Computed values

[rev-vdW-DF2//r²SCAN+rVV10] amorphous MoO3 with an OH density of 4.1 nm⁻², as a model of native Mo oxide, reaction O-H* + Ru(EtCp)2 → O-Ru(EtCp)* + EtCpH (Ru(EtCp)2 = bis(ethylcyclopentadienyl)ruthenium), 1.46 nm² surface unit cell (remark: r2SCAN+rVV10 missed its lab check on barriers; an electron probably moves on adsorption; its electronic state is in doubt; one patch of a glass that a learned potential made; the adsorbed molecule is an ion): activation barrier relative to the adsorbed state = 1.19 eV
[LAK on r²SCAN geometries] a-InGaZnO4 (low density, 5.53 g/cc), In atom (neighbours O at 2.07, 2.09, 2.28, 2.37 and 2.37 Å; nearest metal Zn at 3.14 Å; 2.11 Å from the defect) with the most spin in its sphere at an O vacancy (charge +1; the missing O was bonded to 2 In and 1 Zn; nearest metals In at 2.1 Å, In at 2.1 Å, Zn at 2.7 Å, Zn at 3.6 Å and Zn at 3.7 Å) (remark: a learned potential made the glass; it may ionize in a larger cell; this form is never the stable one in HSE06): local s spin magnetization inside the PAW sphere = 0.084 electrons, p component of the local spin magnetization in the PAW sphere = 0.047 electrons, on-site d spin population (PAW sphere) = 0.003 electrons
[r²SCAN ΔSCF on r²SCAN+rVV10 geometries] bare Si(100), with buckled dimers (p(2×2)), C atom (bonded to 2 H, C and S) of intact adsorbed EtSH, coverage 0.85 per nm² (remark: not checked against measurements; at best metastable, as a reacted form is lower): initial-state part of the C 1s shift (relative to C bonded to 2 H, C and S in gaseous EtSH) = 1.46 eV
[HSE06 on r²SCAN geometries] a-Ga2O3, Ga atom (bonded to 5 O; 3.93 Å from the defect) at an O vacancy holding one H (charge -1; as H on metal; the missing O was bonded to 3 Ga; nearest metals Ga at 1.7 Å, Ga at 1.8 Å, Ga at 2.5 Å, Ga at 3.0 Å and Ga at 3.7 Å) (remark: such values missed their lab check; a learned potential made the glass; metals trap two of the electrons, and in HSE06 such forms are almost never as stable as charge +1): ⁷¹Ga NMR quadrupolar coupling parameter C_Q = 12.5 MHz
[r²SCAN ΔSCF on r²SCAN+rVV10 geometries] OH-terminated α-quartz SiO2(0001) with 9.7 OH nm⁻² as geminal silanols, C atom (in C12H33HfN4; bonded to 3 H and C; C-C 1.51 Å) of reacted Hf(NEtMe)4 (turned into C12H33HfN4 (with H from the slab, on O)), surface coverage 0.70 nm⁻² (remark: not checked against measurements; other products may be lower): C 1s BE shift referenced to C attached to 3 H and one C in TEMAHf vapor = 0.57 eV, initial-state part of the C 1s shift (relative to C bonded to 3 H and C in gaseous Hf(NEtMe)4) = 1.08 eV, final-state (screening) part of the C 1s shift (relative to C bonded to 3 H and C in gaseous Hf(NEtMe)4) = -0.51 eV
[harmonic transition-state theory on optB88-vdW//rev-vdW-DF2] carbon-depositing step CH3C(C)CHC(C)C* → CH3C(C)CHCC* + C* on the (0001) face of ruthenium (remark: the same calculation in rev-vdW-DF2 missed its lab check on barriers): log₁₀ of the forward rate constant kf (s⁻¹) at 200 °C = 4.4, log₁₀ of the forward rate constant kf (s⁻¹) at 300 °C = 6.0, log₁₀ of the forward rate constant kf (s⁻¹) at 400 °C = 7.2, log10(k_rev/s⁻¹) at 300 °C, per site at unit coverages = 2.9
[r²SCAN ΔSCF on r²SCAN+rVV10 geometries] bare CoSi2(111), ending in a Si-Co-Si trilayer, O atom (bonded to H and C, and to Si of the surface) of intact adsorbed EtOH, coverage 0.91 per nm² (remark: not checked against measurements): core-level O 1s binding-energy shift (relative to O bonded to H and C in gaseous EtOH, after adding the adsorbate-free surface's work function) = 0.68 eV, initial-state part of the O 1s shift (relative to O bonded to H and C in gaseous EtOH, after adding the adsorbate-free surface's work function) = 3.91 eV, final-state (screening) part of the O 1s shift (relative to O bonded to H and C in gaseous EtOH, after adding the adsorbate-free surface's work function) = -3.23 eV
[r²SCAN-D4//ωB97X-D3(BJ)] gaseous HF, name: hydrogen fluoride (remark: not checked against measurements): adiabatic ionization energy = 15.83 eV
[r2SCAN] zinc-blende SiGe (F-43m), interstitial O next to interstitial O, an ordered alloy, charge 0 (remark: such values missed their lab check; one k-point can split like atoms by about 0.3 eV): Ge 2p initial-state CLS (binding-energy scale, perfect-crystal reference) of one atom at a distance of 6.5 Å from the defect centre = 0.08 eV
[DD-RSH-CAM] polar orthorhombic HfO2 (Pca21, no. 29), N_{i} center (remark: a lower state may be missing; this method missed its lab check on levels): zero-phonon line for electron capture in charge state 0 = 3.63 eV, reorganisation energy λ for electron capture by a centre of charge 0 = 1.49 eV, photoluminescence peak energy for radiative recombination of a conduction-band electron with the defect in charge state 0 = 2.14 eV, PL FWHM (300 K, electron capture, initial charge 0) = 0.83 eV
[LAK on r²SCAN geometries] amorphous In-Zn oxide (In:Zn = 1:5), O atom (bonded to 3 In and 2 Zn at 2.04 to 2.40 Å), defect-free, quenched sample 2 (remark: such values missed their lab check; a learned potential made the glass): ¹⁷O NMR quadrupolar coupling parameter C_Q = 2.24 MHz
[rev-vdW-DF2] reaction Pt(CH3)3(Cp)* + H* → Pt(CH3)3* + CpH* on Si-terminated PtSi(011) (axes b < a < c) (remark: this method puts whole depositions too far uphill): reaction energy E_rxn, non-interacting separate adsorbates = -2.29 eV
[r²SCAN-D4//ωB97X-D3(BJ)] the gas-phase ion-pair formation e⁻ + GaCl2(PH3) → GaCl2⁻ + PH3⁺ + e⁻ (remark: not checked against measurements): thermochemical onset at 0 K = 7.25 eV
[r2SCAN] a-InGaZnO (In:Ga:Zn = 2:1:1), Ga atom (bonded to 4 O at 1.80 to 1.91 Å) (the higher in coupling of 2 such), pristine structure from quench run 1 (remark: such values missed their lab check; a learned potential made the glass): ⁷¹Ga NMR quadrupolar coupling parameter C_Q = 18.9 MHz, electric-field-gradient (EFG) asymmetry η = 0.22
[r²SCAN-D4//ωB97X-D3(BJ)] electron-induced loss of a singly charged oxygen cation from gas-phase NbOF leaving neutral NbF and 2 free electrons (remark: not checked against measurements): thermochemical onset at 0 K = 21.23 eV
[vdW-DF2] WF6 adsorbed on Mo(110)-(2×1)-O with 0.5 ML O in threefold hollows, associative (non-dissociative) adsorption at 0.89 nm⁻²: shortest bond from adsorbate W to surface O = 2.02 angstrom